Sn5In3Li3 (P63mc, #186)
functional: r²SCAN+rVV10
net magnetization: 0.00 μB per atom

Mn2Si4O11 (P-1, #2)
functional: r²SCAN+U+rVV10
net magnetization: 0.00 μB per atom

lithium selenoindate (Pmc21, #26)
functional: r²SCAN
net magnetization: 0.00 μB per atom

Ti2Cu2O5 (P2, #3)
functional: r²SCAN
net magnetization: 0.00 μB per atom

Sn2Nb2Zr3Ge (Ima2, #46)
functional: r²SCAN
net magnetization: 0.00 μB per atom

CsCl-type caesium iodide
functional: r²SCANh
net magnetization: 0.00 μB per atom

Ca5MgFe4C12O36 (P-1, #2)
functional: r²SCAN
net magnetization: 0.00 μB per atom

Mn2NF3 (F-43m, #216)
functional: r²SCAN+U+rVV10
net magnetization: 1.33 μB per atom

NbNiF8 (P-1, #2)
functional: r²SCAN+U+rVV10
remark: the magnetic order is undecided
net magnetization: 0.10 μB per atom

Y5C3P (P63/mmc)
functional: r²SCAN
net magnetization: 0.00 μB per atom

Mn2BiTe (Pnma)
functional: r²SCAN
net magnetization: 2.15 μB per atom

pyrochlore Ru2Hg2O7
functional: HSE06+D3
net magnetization: 0.00 μB per atom